Calculated properties

interstitial O near the interface of Al2O3 on GaN(0001), 3.8 Å into the amorphous Al2O3 from interface 1, the Ga face, (0001), of GaN against Al2O3, bonded to 2 Al + 1 O at charge 0, bonded to 3 Al at charge -2 by HISS (remark: one site in one model; the same calculation in HSE06 missed its lab check) → effective correlation energy U_eff at charge state -1 -0.96 eV
surface reaction CH₃CH(CH₃)OH* → CH₃CH(CH₃)O* + H* on the (111) face of iridium at an initial methylcyclopentadienyl (MeCp) coverage of 1.9 nm⁻², A = 1.61 nm² by harmonic transition-state theory on optB88-vdW//rev-vdW-DF2 (remark: the same calculation in rev-vdW-DF2 missed its lab check on clean surfaces' barriers; any barrier to entering the layer is left out; may be too fast, as any rise to the separated fragments isn't counted) → log10(reaction probability per collision from the gas) at 300 °C, site blocking by the layer ignored -2.2
In-Ga-Zn oxide (amorphous, 2:1:1 metal atomic ratio), In atom (bonded to 6 O; 3.75 Å from the defect) at an O vacancy with one H 3.4 Å away (charge -1; as H on metal; the missing O was bonded to 3 In and 1 Zn; the metals nearest to the vacant site are Ga at 1.6 Å, In at 1.7 Å, In at 2.4 Å, Zn at 3.0 Å and In at 3.6 Å) by HSE06 on r2SCAN geometries (remark: such values missed their lab check, which had only other elements; a learned potential made the glass; metals trap two of the electrons, and in HSE06 such forms are almost never as stable as charge +1; the sign means little, as η is near 1) → nuclear quadrupole interaction constant C_Q(¹¹⁵In) 148 MHz
splitting of surface-bound SiH₂Cl₂ into adsorbed SiHCl₂ and one hydrogen adatom on the silicon-terminated (110) face of Mo₃Si precovered with 17.0 oxygen atoms per square nanometer, A = 1.35 nm² by harmonic transition-state theory on RPBE//rev-vdW-DF2 (remark: the surface itself rearranges; the layer rearranges into a lower form than its reference; it may split as it lands; the layer has a lower arrangement that the search missed; the barrier may be too high, as the path starts above the reactants' lowest state; counts from the reactant's rearranged layer; the top may be too high, as its layer is in a higher form than the reactant's; the search may have missed a lower arrangement of the layer; may include a further rebuilding of the surface; the reactant is unbound in this method, so this means little) → log10(k1/s⁻¹), forward step, T = 200 °C -65.7, log10(k1/s⁻¹), forward step, T = 300 °C -52.2, log10(k1/s⁻¹), forward step, T = 400 °C -42.7
N diffusion along the coincidence-site-lattice interface between Ir(111) and Ta-terminated WC-structured TaN(0001), 16:13 surface unit cells, twist angle 13.9°, in-plane strain in TaN of 2.7% and 2.7% by DFT (PBEsol) (remark: the same calculation in r2SCAN missed its lab check; an idealized interface) → Q ∥ [1̄01] (incl. any defect formation) 1.85 eV, Q ∥ [12̄1] (incl. any defect formation) 1.85 eV, change in diffusion activation energy from bulk to boundary (direction of lowest activation energy) -0.25 eV, activation energy of the triple product sδD_gb minus that of bulk diffusion (easiest direction) -3.34 eV
β-phase Si₃N₄(0001) at coverages of 6.0 NH₂ nm⁻² and 6.0 NH nm⁻², reaction N-H* + In(acac)3 → N-In(acac)2* + Hacac (first ligand exchange), simulation cell of area 1.50 nm² by r2SCAN+rVV10 → zero-point vibrational energy (ZPVE) correction to the adsorption energy prior to reaction 0.04 eV, ZPE contribution to ΔE_rxn (separated products relative to separated reactants) 0.00 eV
missing O atom with S added, near the boundary of amorphous HfO₂ on amorphous InGaZnO₄, 5.7 Å into the a-HfO₂ from interface 1 by HISS (remark: one site in one model; a lower structure may be missing; the defect moves or rebonds away from this site; includes a wider rearrangement of the stack; its depth differs with its charge; not checked against measurements) → detachment energy of sulfur as a free atom, with the charge state staying at +2 2.27 eV
sapphire (alumina), defect pair of a La atom occupying an Al lattice site and a Ca atom occupying an Al lattice site, charge 0, spin 1/2, about C1 symmetry, nucleus: O with 2 Al at 1.87 to 1.92 Å, 1 O at 2.14 Å, 1 La at 2.18 Å and 1 Ca at 2.24 Å, 2.14 Å from the atom with the most spin by r2SCAN on HSE06 geometries → nuclear quadrupole coupling constant of ¹⁷O -6.15 MHz, integrated spin magnetization in the atom's Voronoi volume 0.384 electrons
zinc telluride (ZnTe), Sb atom occupying a Te lattice site, charge state -1 by HSE06 hybrid DFT → shortest Sb–Zn distance around Sb (×4) 2.56 Å, Sb–Zn stretching force constant for the 4 nearest Zn neighbors 5.9 eV/Å²
the gas-phase abstraction Ga(C2H5)3 + NH2 → Ga(C2H4)(C2H5)2 + NH3 by r2SCAN-D4//ωB97X-D3(BJ) → heat of reaction ΔH at 298 K -76.1 kJ mol⁻¹
clean TiN(100), surface N atom (bonded to 5 Ti, and to Zr of the adsorbate; 0.1 Å above the adsorbate-free surface's top heavy atom) beside the adsorbed product of the step ZrCl4 → ZrCl3* + Cl*, coverage 0.86 × 10¹⁴ cm⁻² by PBEsol ΔSCF on r2SCAN+rVV10 geometries (remark: its lab check passed, but had no case like this; the product may have lower forms) → N 1s core-level binding energy relative to EF (calibrated against one experimental peak) 397.81 eV, EB(N 1s) − EB(substrate N 1s) 0.38 eV
CH₂CHCH₂/NiSi(010) (Ni/Si-terminated, axis convention b < a < c) by rev-vdW-DF2 (remark: this method missed its lab check) → formation energy relative to CH₄(g) and H₂(g) 1.59 eV